Simulation summary

Within DFT-PBEsol, monoclinic Se3Sn (space group P2_1/m) is found to have a formation energy of -0.2 eV/atom.
Within MACE-MPA-0 (machine-learned potential), ZrRh2 (space group Pnma) is found to have a formation energy of -0.8 eV/atom.
Within DFT (LDA), tetragonal CoCuPt (space group I4mm) (remark: doubtful: it includes the strain energy of another functional's geometry) is found to have a formation energy of 0.0 eV/atom.
A freestanding sheet of monoclinic SSb2SeTe (space group C2/m) (1 layer) was studied in MACE-MPA-0+D3(BJ) (machine-learned potential), where its formation energy equals -0.2 eV/atom.